DFT results

transition-state theory on PBEsol with r2SCAN+rVV10's prefactor gives an Ir adatom on W(100) (remark: the same calculation in r2SCAN+rVV10 missed its lab check on barriers; the prefactor is assumed, and may be tenfold off) a site-exchange rate per path with a top-layer atom, 25 °C of 1.8e-13 s⁻¹, a site-exchange rate per path with a top-layer atom, 100 °C of 1.9e-08 s⁻¹, a site-exchange rate per path with a top-layer atom, 250 °C of 0.010 s⁻¹ and a site-exchange rate per path with a top-layer atom, 400 °C of 16 s⁻¹. transition-state theory on RPBE with r2SCAN+rVV10's prefactor gives an isolated Ru adatom on a pseudomorphic Pd monolayer on Cu(100) (remark: not checked against measurements; the adatom is metastable, as it's lower once it enters or rearranges the surface; the adatom is partly embedded, or the surface buckles under it; probably depends on the cell's size; the added element's arrangement is assumed; the prefactor is assumed, and may be tenfold off) a site-exchange rate per path with a top-layer atom, 25 °C of 0.84 s⁻¹, a site-exchange rate per path with a top-layer atom, 100 °C of 290 s⁻¹, a site-exchange rate per path with a top-layer atom, 250 °C of 230000 s⁻¹ and a site-exchange rate per path with a top-layer atom, 400 °C of 9e+06 s⁻¹. transition-state theory on r2SCAN+rVV10 with RPBE's prefactor gives an Ir adatom on Co(10-10) (remark: this method missed its lab check on barriers; the prefactor is assumed, and may be tenfold off) a site-exchange rate per path with a top-layer atom, 25 °C of 0.029 s⁻¹, a site-exchange rate per path with a top-layer atom, 100 °C of 18 s⁻¹, a site-exchange rate per path with a top-layer atom, 250 °C of 27000 s⁻¹ and a site-exchange rate per path with a top-layer atom, 400 °C of 1.6e+06 s⁻¹. transition-state theory on r2SCAN+rVV10 with PBEsol's prefactor gives an Al adatom on Mo(100) (remark: this method missed its lab check on barriers; the slab's magnetism may be an artefact; the prefactor is assumed, and may be tenfold off) a site-exchange rate per path with a top-layer atom, 25 °C of 8.5e-15 s⁻¹, a site-exchange rate per path with a top-layer atom, 100 °C of 2.1e-09 s⁻¹, a site-exchange rate per path with a top-layer atom, 250 °C of 0.0031 s⁻¹ and a site-exchange rate per path with a top-layer atom, 400 °C of 8.0 s⁻¹. transition-state theory on RPBE with PBEsol's prefactor predicts that a Ru adatom on Rh(110) (remark: the same calculation in r2SCAN+rVV10 missed its lab check on barriers; functionals disagree on its spin; the prefactor is assumed, and may be tenfold off) has a site-exchange rate per path with a top-layer atom, 25 °C of 17 s⁻¹, a site-exchange rate per path with a top-layer atom, 100 °C of 2600 s⁻¹, a site-exchange rate per path with a top-layer atom, 250 °C of 810000 s⁻¹ and a site-exchange rate per path with a top-layer atom, 400 °C of 1.9e+07 s⁻¹. transition-state theory on PBEsol with r2SCAN+rVV10's prefactor predicts that a single Ru adatom on Ta(110) with 0.25 ML Ga substituted into the top layer (remark: not checked against measurements; the added element's arrangement is assumed; the prefactor is assumed, and may be tenfold off) has a site-exchange rate per path with a top-layer atom, 25 °C of 0.043 s⁻¹, a site-exchange rate per path with a top-layer atom, 100 °C of 27 s⁻¹, a site-exchange rate per path with a top-layer atom, 250 °C of 42000 s⁻¹ and a site-exchange rate per path with a top-layer atom, 400 °C of 2.4e+06 s⁻¹. transition-state theory on PBEsol predicts that a single W adatom on Ru(0001) with 0.25 ML In substituted into the top layer (remark: not checked against measurements; the added element's arrangement is assumed; the prefactor is assumed, and may be tenfold off) has a site-exchange rate per path with a top-layer atom, 25 °C of 8.9e-31 s⁻¹, a site-exchange rate per path with a top-layer atom, 100 °C of 3.2e-22 s⁻¹, a site-exchange rate per path with a top-layer atom, 250 °C of 1.8e-12 s⁻¹ and a site-exchange rate per path with a top-layer atom, 400 °C of 4.4e-07 s⁻¹. transition-state theory on PBEsol gives an isolated Ir adatom on Ir(111) with 0.25 ML of Si substituted into the surface layer (remark: not checked against measurements; probably depends on the cell's size; the added element's arrangement is assumed; the prefactor is assumed, and may be tenfold off) a site-exchange rate per path with a top-layer atom, 25 °C of 2.1e+06 s⁻¹, a site-exchange rate per path with a top-layer atom, 100 °C of 5.2e+07 s⁻¹, a site-exchange rate per path with a top-layer atom, 250 °C of 2.2e+09 s⁻¹ and a site-exchange rate per path with a top-layer atom, 400 °C of 1.9e+10 s⁻¹. transition-state theory on r2SCAN+rVV10 with PBEsol's prefactor predicts that one Ir adatom on strained Ti(0001) (εxx = εyy = +3%) (remark: not checked against measurements; the program warned about an electronic state; the prefactor is assumed, and may be tenfold off) has a site-exchange rate per path with a top-layer atom, 25 °C of 0.00015 s⁻¹, a site-exchange rate per path with a top-layer atom, 100 °C of 0.27 s⁻¹, a site-exchange rate per path with a top-layer atom, 250 °C of 1400 s⁻¹ and a site-exchange rate per path with a top-layer atom, 400 °C of 160000 s⁻¹.